| Formula | Symmetry | Case | Method | Remark | Binding energy of the solute–vacancy pair (positive values mean binding) [eV] |
|---|---|---|---|---|---|
| WC | P6̄m2 | vacancy-mediated copper diffusion, on the C sublattice, in a pair with one C vacancy | optB86b-vdW on r2SCAN geometries | not checked against measurements | 0.35 |